ordered Mg0.5Zn0.5S0.75Te0.25 (R3m) | r²SCAN | lowest q = 0 optical phonon frequency ν_opt (minus sign if imaginary) 34.48 cm⁻¹
CaPtIn5 (P4/mmm) | GGA-PBEsol | lowest q = 0 optical phonon frequency ν_opt (minus sign if imaginary) 65.58 cm⁻¹ | basal-plane ρe-ph at 300 K 13.05 micro-ohm cm | ρph(300 K) along c 16.18 micro-ohm cm | dimensionless electron–phonon coupling λel-ph 0.365 | mean free path of electrons at 300 K 11.73 nm
ZrSiO4 (I-4m2) | GGA-PBEsol | lowest q = 0 optical phonon frequency ν_opt (minus sign if imaginary) 152.7 cm⁻¹ | average lattice thermal conductivity at 300 K 4.811 W m⁻¹ K⁻¹ | basal-plane (⊥ c) lattice thermal conductivity at T = 300 K 4.866 W m⁻¹ K⁻¹ | average lattice thermal conductivity of the isotopically pure crystal at 300 K 4.825 W m⁻¹ K⁻¹ [measured: ZrSiO4 (zircon, I41/amd): thermal conductivity = 5.02 W/(m K) (ceramic, 298 K), thermal conductivity = 0.0401 W/(cm K), or 4.01 W/(m K) (single crystal, in the basal plane, 318.7 K, natural crystal with some impurity)]
Zr2PtNiGe2 (R3m) | HSE | lowest q = 0 optical phonon frequency ν_opt (minus sign if imaginary) 105.2 cm⁻¹